Calculated properties

| compound | case | theory | remark | result |
|---|---|---|---|---|
| AuCu3-type ScGa3 | - | PBEsol + Boltzmann transport with electron-phonon scattering | the same calculation in r2SCAN missed its lab check on Hall coefficients for a constant mean free path | ordinary weak-field Hall coefficient at 295 K (negative if electron-like) -2.65 ×10⁻¹⁰ m³/C; phonon-limited Hall mobility at 295 K 22 cm²/(V s) |
| gaseous PdO⁺ | quartet, cation of: palladium monoxide | PBE0-D3(BJ)//ωB97X-D3(BJ) | the doublet is spin-contaminated, so the true gap may differ much | electronic energy of the doublet relative to the quartet 0.41 eV |
| Cu(111) (clean) vs. a-SiO2 (4.1 OH nm⁻²) | initial uptake of trimethylaluminium after the inhibitor bis(dimethylamino)dimethylsilane (100 Pa; a layer with a one-molecule gap in each cell wherever it stays), precursor partial pressure 10 Pa | transition-state theory on rev-vdW-DF2//r2SCAN+rVV10 (no better than guessing on published processes) | this method missed its lab check on sticking probabilities; first steps on ideal surfaces, not a film's selectivity; one patch of a glass that a learned potential made; the limits are for a further step that takes 1 s or no time; the slab has a lower form; this approach missed its lab check on selectivity; uptake on Cu(111) may be too high; uptake on SiO2 may be too high | lower limit of log10 of the uptake rate on Cu(111) over that on SiO2 (150 °C) -5.8; lower limit of log10 of the uptake rate on Cu(111) over that on SiO2 (250 °C) -4.7; upper limit of log10 of the uptake rate on Cu(111) over that on SiO2 (150 °C) 1.8; upper limit of log10 of the uptake rate on Cu(111) over that on SiO2 (250 °C) 2.2 |
| gaseous PbMe | - | PBE0-D3(BJ) | spin-orbit coupling is treated only roughly | Pb-C distance (centre to ligand) 2.281 Å; intrinsic atomic orbital charge on the central Pb 0.29 e; Bader charge on the central Pb 0.39 e |